Calculated properties

F-decorated O vacancy near the interface of amorphous Al2O3 on amorphous SiO2, at a depth of 2.6 Å in amorphous Al2O3 from interface 1; TASK (remark: one site in one model; a metastable level in HSE06; the same calculation in HSE06 missed its lab check); E(+1/0) − EV, with EV of amorphous Al2O3 4.74 eV